Simulation summary

r2SCAN+rVV10 predicts that a (101)-oriented La4AsS3 surface (I4/mmm) (terminated by half a layer of LaS, with LaS and LaAs beneath) has a mean tensile surface stress (τ11 + τ22)/2 of 0.8 N/m.

DFT (r2SCAN) gives the neutral point defect V_Ge in Zr2Ge (P-62m) (1a site (0, 0, 0), Ge-rich conditions) a defect formation energy (no ionic relaxation) of 4.53 eV and a change in net magnetic moment of 0.0 Bohr magnetons.